Na3K2CsCl6 (space group C2/m, no. 12)
functional: r²SCAN+rVV10
electron effective mass: 0.44 electron masses

Sn5O25P6 (space group R-3, no. 148)
functional: r2SCAN meta-GGA
electron effective mass: 1.10 electron masses

InLaBa2Se5 (space group Cmc21, no. 36)
functional: r²SCAN+rVV10
electron effective mass: 0.27 electron masses

PuPbSr2O6 (space group P21/c, no. 14)
functional: r2SCAN meta-GGA
electron effective mass: 15.00 electron masses